SrLa4Te5 (I4/mmm) was studied in r2SCAN+rVV10, where its band center ε_5p − E_F of occupied Te states equals -3.93 eV.